First-principles data

* InNbC₂ [P6₃mc]: DFT (PBEsol) (remark: without LO-TO splitting) highest zone-center phonon 811 cm⁻¹